Simulation summary

| Compound | Space group | Theory | E_form [eV per atom] |
|---|---|---|---|
| ScGe3 | Cmcm | rVV10 | -0.34 |